GeHg$_2$SeTe$_3$ (P-4, No. 81), Cu interstitial defect
functional: r2SCAN
change in total magnetic moment of the cell on adding one Cu atom: 0.00 μB

InMg$_2$Sc$_7$Se$_2$Te$_{14}$Ti (R3m, No. 160), Cu interstitial defect
functional: r2SCAN
change in total magnetic moment of the cell on adding one Cu atom: 0.94 μB

Li2HgSnTe4 (I-42m), interstitial Cu
functional: r2SCAN+rVV10
change in total magnetic moment of the cell on adding one Cu atom: 0.00 μB

dilithium chromate (Li$_2$CrO$_4$) (R-3, No. 148), Cu interstitial defect
functional: r2SCAN
change in total magnetic moment of the cell on adding one Cu atom: 1 μB

InMg$_2$Sc$_7$Se$_2$Te$_{14}$Zr (R3m, No. 160), Cu interstitial defect
functional: r2SCAN
change in total magnetic moment of the cell on adding one Cu atom: 0.00 μB